CuMo (space group Amm2) (in the unit cell of MoAg) was studied in HSE06, where its theoretical band gap equals 0.00 eV.

Within PBEsol, AgCdCuSiTe₄ (space group I4̄) ((110) biaxial strain, ε = +2%) is found to have a lowest optical phonon at the zone centre (negative if imaginary) of 34.53 cm⁻¹.